{"compound": "ScZr₂Zn₃", "space_group": "P4/mmm", "method": "DFT (r2SCAN)", "remark": "metallic, and in good metals electrons carry most of the heat", "bulk over shear modulus": 2.29, "longitudinal sound speed [km/s]": 5.04, "transverse sound speed [km/s]": 2.65, "mean sound speed [km/s]": 2.96, "Debye temperature [K]": 334, "minimum lattice thermal conductivity [W/(m K)]": 0.83}
{"compound": "YPt₂Zn₂", "space_group": "I4/mmm", "method": "DFT (r2SCAN)", "remark": "metallic, and in good metals electrons carry most of the heat", "bulk over shear modulus": 4.22, "longitudinal sound speed [km/s]": 3.87, "transverse sound speed [km/s]": 1.64, "mean sound speed [km/s]": 1.86, "Debye temperature [K]": 211, "minimum lattice thermal conductivity [W/(m K)]": 0.58}
{"compound": "Mn₅Si", "space_group": "Cmmm", "method": "DFT (r2SCAN)", "remark": "metallic, and in good metals electrons carry most of the heat", "bulk over shear modulus": 1.37, "longitudinal sound speed [km/s]": 5.34, "transverse sound speed [km/s]": 3.25, "mean sound speed [km/s]": 3.59, "Debye temperature [K]": 453, "minimum lattice thermal conductivity [W/(m K)]": 1.2}
{"compound": "Ca2Pd2Al", "space_group": "C2/c", "method": "DFT (r2SCAN)", "remark": "metallic, and in good metals electrons carry most of the heat", "bulk over shear modulus": 2.18, "longitudinal sound speed [km/s]": 4.69, "transverse sound speed [km/s]": 2.50, "mean sound speed [km/s]": 2.79, "Debye temperature [K]": 298, "minimum lattice thermal conductivity [W/(m K)]": 0.69}